With r²SCAN, we obtain for a Bi dopant on a S site (Bi_S) (site 1 of 6) in MgCd2S3 in No. 156 (sublattice concentration 1/18) a total magnetic moment per cell of 1 Bohr magnetons and a maximum site-projected spin moment of 0.342 Bohr magnetons. With PET-OMat-S (machine-learned potential), we obtain for Ti3Sb in No. 221 an enthalpy of formation of -0.35 eV per atom. Calculations on α-cristobalite germanium dioxide in No. 92 with HISS yield a theoretical Eg (direct) of 6.628 eV. As measured, GeO2 (rutile, P42/mnm) has an optical gap of 5.35 eV (direct-allowed transition). With DD-RSH-CAM, we obtain for a Ga dopant on a Mn site (Ga_Mn) in Ag2MnI4 in No. 111 (sublattice concentration 1/4) (remark: doubtful) a theoretical largest gap near EF of 1.516 eV. With PET-OMAD-S (machine-learned potential), we obtain for AlGaB4 in No. 71 a cell volume per atom of 9.0 Å³ per atom. With r²SCAN, we obtain for the (100) surface of IrZn8 in I4/mmm (16.3 Å film) a vacuum work function of 4.07 eV. Calculations on Pt5S5Se4Te in No. 156 with rev-vdW-DF2 yield a density of states within about 0.4 eV of the Fermi energy of 0.252 states/eV per atom. With PET-OMat-S (machine-learned potential), we obtain for a Nb dopant on a Zr site (Nb_Zr) in MgZrAuAg in No. 216 (sublattice concentration 1/8) a substitutional energy of 1.42 eV. With r²SCAN, we obtain for a neutral In-on-Ni antisite defect (In_Ni) (next to 8 Ni and 4 V) in VNi6In in No. 123 (calculated in a cell of 32 atoms) a mean radial displacement of the defect's first coordination shell (positive outward) of 0.101 angstrom and a displacement d_max of the most displaced host atom of 0.135 angstrom. With r²SCAN+rVV10, we obtain for TiNi2(10-10) in No. 194 (film 4.1 angstroms in thickness) a surface energy of 2.59 J m⁻². Calculations on HfZn3Ga3 in R-3m with SevenNet-0 (machine-learned potential) yield a bulk modulus K of 75 GPa. With HSE, we obtain for the (110) surface of TiFeCuAl in F-43m (16.6 Å film) a density of states within about 0.2 eV of the Fermi energy of 0.570 states/eV per atom. Calculations on a N dopant on an O site (N_O) (3-fold site) in NaRuBi2O6 in No. 146 (sublattice concentration 1/18) with r²SCAN yield a substitutional energy of 3.19 eV. With HSE, we obtain for the (110) surface of Cr4SnS8 in F-43m (10.6 Å film) a maximum site-projected spin moment of 3.003 Bohr magnetons. Calculations on a 2D form of MoSeTe in No. 58 (layer number N = 1) with HSEsol yield a theoretical band gap Eg of 1.83 eV. With HSE12, we obtain for TiTaNi2Al2Si2 in Pmm2 a cell volume per atom of 13.8 Å³ per atom.